| crystal | case | method | remark | Si-29 contact hyperfine constant [MHz] | axial component b of the ²⁹Si hyperfine tensor (A∥ = a + 2b) [MHz] |
|---|---|---|---|---|---|
| Si | (V_Si + Ge_Si) complex, charge +1, spin 1/2, about Cs symmetry, nucleus: Si with 3 Si at 2.34 to 2.37 Å and 1 Ge at 2.40 Å, 5.99 Å from the atom with the most spin | DD-PBE0 on HSE06 geometries | sensitive to the k-mesh; the isotropic part lacks core polarization | -13.3 | -4.05 |